DFT results

amorphous SiO2 slab bearing 4.1 OH per square nanometer of surface, band of the Si-O stretch of OH bonded to Si (the lower in wavenumber of 2 such; 2 modes per cell) at the reacting site after the step O-H* + SiMe3(OMe) → O-SiMe2(OMe)* + CH4, cell area 1.5 nm²
functional: r²SCAN+rVV10
remark: one small patch, and a learned potential made the glass; the product may have lower forms
mean length of the stretching bonds: 1.621 Å
Cartesian force constant between the bond's two atoms (along the bond): 26.7 eV/Å²

Ge(100)-(2×1), with one SH and one H on each dimer, and every SH on the same side of the row, band of the antisymmetric C-H stretch of CH3 bonded to N (the higher in wavenumber of 2 such; 3 modes per cell) at the reacting site after the step S-H* + Hf(NMe2)4 → S-Hf(NMe2)3* + HNMe2, 1.3 nm² cell
functional: rev-vdW-DF2
remark: the product may have lower forms
mean length of the stretching bonds: 1.101 Å

AlN(10-10) (bare), band of the antisymmetric N-C stretch of CH3 bonded to N (the highest in wavenumber of 3 such; one mode per cell) at the reacting site after the step Hf(NMe2)4 → Hf(NMe2)3* + NMe2*, cell area 0.9 nm²
functional: rev-vdW-DF2
remark: the product may have lower forms
mean length of the stretching bonds: 1.448 Å

β-phase Si3N4 (0001) surface with areal densities of 6.0 NH2/nm² and 6.0 NH/nm², band of the symmetric N-H stretch of weakly hydrogen-bonded NH2 bonded to Si (one mode per cell) at the reacting site before the step N-H* + SiCl4 → N-SiCl3* + HCl, cell area 1.5 nm²
functional: DFT-PBEsol
mean length of the stretching bonds: 1.023 Å

amorphous InGaZnO4 slab bearing 6.9 OH per square nanometer of surface, band of the O-H stretch of hydrogen-bonded OH bonded to two Zn (the lower in wavenumber of 2 such; one mode per cell) at the reacting site after the step O-MoO2Cl* + H2O → O-MoO2(OH)* + HCl (earlier: MoO2Cl2 binds at O-H and loses Cl as HCl), cell area 1.2 nm²
functional: rev-vdW-DF2
remark: one small patch, and a learned potential made the glass; the product may have lower forms
mean length of the stretching bonds: 0.990 Å

otherwise H-covered Si(111), band of the Si-H stretch of SiH bonded to three Si (2 modes per cell) beside the reacting site before the step SiH2Cl2(g) → SiHCl2* + H* (at two neighbouring top atoms (bare Si and bare Si)), 1.2 nm² cell
functional: DFT-PBEsol
mean length of the stretching bonds: 1.508 Å

pristine α-Al2O3(0001), band of the Mo-O stretch of O bonded to two Al and Mo (mixed with the Al-O stretch of O bonded to two Al and Mo; one mode per cell) at the reacting site after the step MoCl5 → MoCl4* + Cl*, cell area 1.4 nm²
functional: r²SCAN+rVV10
remark: the product may have lower forms
mean length of the stretching bonds: 1.874 Å
Cartesian force constant between the bond's two atoms (along the bond): 18.1 eV/Å²
share of the named motion in the band: 55 %

Ru(0001), with a quarter layer of O in hcp hollows (2×2), band of the Hf-N stretch of N bonded to two C and Hf (mixed with the torsion of CH3 bonded to N; the lower in wavenumber of 2 such; one mode per cell) at the reacting site after the step Hf(NMe2)4 → Hf(NMe2)3* + NMe2*, cell area 1.0 nm²
functional: rev-vdW-DF2
remark: the product may have lower forms
mean length of the stretching bonds: 2.076 Å

clean Co(0001) surface, band of the C-C stretch of CH bonded to two C (mixed with the bend of CH bonded to two C; bend of CH bonded to two C and two Co; the 3rd highest in wavenumber of 4 such; one mode per cell) at the reacting site after the step aniline → NHPh* + H* (aniline dissociates at a bond to H), cell area 0.8 nm²
functional: r²SCAN+rVV10
remark: the product may have lower forms
mean length of the stretching bonds: 1.432 Å
Cartesian force constant between the bond's two atoms (along the bond): 26.1 eV/Å²
share of the named motion in the band: 24 %

one-third dissociated H2S monolayer on zinc-blende ZnS(110) (one molecule per surface Zn, fragments SH and H), band of the S-H stretch of hydrogen-bonded SH2 bonded to Zn (the lower in wavenumber of 2 such; one mode per cell), cell area 1.2 nm²
functional: DFT-PBEsol
mean length of the stretching bonds: 1.424 Å

clean Mo(110) surface, band of the antisymmetric C-H stretch of CH3 bonded to three Mo (one mode per cell) at the reacting site after the step AlMe2(OiPr) → AlMe(OiPr)* + Me*, cell area 1.1 nm²
functional: DFT-PBEsol
remark: the product may have lower forms
mean length of the stretching bonds: 1.138 Å

TiN(100) (bare), band of the Ti-N stretch of N bonded to Hf and five Ti (mixed with the motion of the slab's own bonds; one mode per cell) at the reacting site after the step HfCl4 → HfCl3* + Cl*, cell area 1.2 nm²
functional: rev-vdW-DF2
remark: the product may have lower forms
mean length of the stretching bonds: 2.213 Å

clean Ir(111) surface, band of the symmetric Mo-O stretch of O bonded to Ir and Mo (one mode per cell) at the reacting site after the step MoO2Cl2 → MoO2Cl* + Cl*, cell area 1.0 nm²
functional: DFT-PBEsol
remark: the product may have lower forms
mean length of the stretching bonds: 1.773 Å

otherwise H-covered 3C-SiC(001)-2×1, band of the Si-H stretch of SiH bonded to two C and Si (one mode per cell) beside the reacting site before the step C2H2(g) → C2H2* (at the two atoms of one dimer (bare Si and bare Si)), 1.5 nm² cell
functional: r²SCAN+rVV10
mean length of the stretching bonds: 1.482 Å
Cartesian force constant between the bond's two atoms (along the bond): 16.7 eV/Å²